Pt8MoV2 (C2/m) by r2SCAN => highest spin moment in any atom-centred sphere 1.29 Bohr magnetons
Cr3W3B4 (Amm2) by r2SCAN => highest spin moment in any atom-centred sphere 1.76 Bohr magnetons